DFT results

At the PET-OMAD-S (machine-learned potential) level, Cd2SnSe4 (I-4) shows a formation energy of -0.5 eV/atom.
According to PBEsol, ZrMgLi<sub>2</sub>Se<sub>4</sub> (P2/m) has a formation energy of -1.3 eV/atom.
At the PBEsol level, Co<sub>6</sub>Ti<sub>7</sub> (R-3m) shows a formation energy of -0.4 eV/atom.
At the SevenNet-l3i5 (machine-learned potential) level, Al<sub>4</sub>Cu<sub>2</sub>WNb<sub>2</sub> (Cm) shows a formation energy of -0.2 eV/atom.
According to PBEsol, NiCu<sub>4</sub>Rh<sub>3</sub> (Cmmm) has a formation energy of 0.1 eV/atom.
According to SevenNet-0 (machine-learned potential), Nb<sub>2</sub>TeSe<sub>5</sub> (Pm) (remark: doubtful: it includes the strain energy of another functional's geometry) has a formation energy of -0.6 eV/atom.
At the r2SCAN level, HfCu2 (P6/mmm) shows a formation energy of -0.1 eV/atom.
According to HSE06, Ca3Y3P3TeS2 (Cm) has a formation energy of -1.9 eV/atom.
At the r2SCAN level, Zn<sub>7</sub>S<sub>3</sub>Te<sub>4</sub> (Imm2) shows a formation energy of -0.7 eV/atom.
According to PET-OMat-S (machine-learned potential), In<sub>4</sub>AuAg<sub>3</sub>Nb<sub>4</sub> (Imm2) has a formation energy of 0.1 eV/atom.
At the LDA level, Hg<sub>2</sub>SeS (Cm) (remark: doubtful: it includes the strain energy of another functional's geometry) shows a formation energy of -0.2 eV/atom.
At the r2SCAN+SOC level, GaZn<sub>7</sub>Ca<sub>2</sub> (P-4m2) shows a formation energy of -0.3 eV/atom.